Calculated properties

r2SCAN predicts that Ca2TaPt4Ga3 in P-4m2 has a field gradient Vzz (Ca) of 0.82 ×10²¹ V/m², a field gradient's asymmetry (Ca) of 0.63, a quadrupole coupling size (Ca) of 0.813 MHz, a highest NQR line (Ca) of 0.167 MHz, a field gradient Vzz (Ta) of 8.01 ×10²¹ V/m² and a field gradient's asymmetry (Ta) of 0.00. r2SCAN predicts that monoclinic YPtAl₁₁ in #12 has a permittivity at 633 nm (ε1) of -27 and a permittivity at 633 nm (ε2) of 29. r2SCAN predicts that La2RhN3 in Immm has a plasma frequency of 3.77 eV, a rms Fermi velocity of 4.78 ×10⁵ m/s, a resistivity times mean free path of 19.3 ×10⁻¹⁶ Ω m², a lowest plasma frequency of 1.15 eV, a highest plasma frequency of 6.27 eV and a resistivity times mean free path along best axis of 7.59 ×10⁻¹⁶ Ω m². r2SCAN gives LiCm2HO3 in Immm an electrons per atom (filled shells, H 1s) of 1.2 and a band centre from the valence band top (filled shells, H 1s) of -2.69 eV. HSE06 gives monoclinic Na₂CuMnO₄ in #10 a sizes of the largest moments within atomic spheres (Mn) of 3.28 μB. r2SCAN gives rhombohedral Sc₈CTe₄S₃ in #166 a shear modulus of 59.0 GPa, a Young's modulus of 144 GPa, a Poisson ratio of 0.22, a density of 4.92 g/cm³, a hydrostatic bulk modulus of 86.7 GPa and a universal anisotropy index of 0.19. r2SCAN+rVV10 predicts that monoclinic K₂Cd₂Te₂S in #12 has a hole mass (along b) of 0.32 m_e, a hole mass (at 17° from [10−1]) of 2.7 m_e and a hole mass (at 18° from [101]) of 4.8 m_e. r2SCAN+U+rVV10 gives triclinic Mn(PF₆)₂ in #2 a volume of 11 Å³/atom.